Hg₂Zn₂SSe₃ (space group R3m)
functional: PET-OMAD-S (machine-learned potential)
remark: without LO-TO splitting
top zone-centre optical mode: 275 cm^-1

Sr₂AgAuBi₂ (space group P4̄m2), uniaxially strained by -2% along [100]
functional: PET-OMat-S (machine-learned potential)
V/N: 30.9 Å³ per atom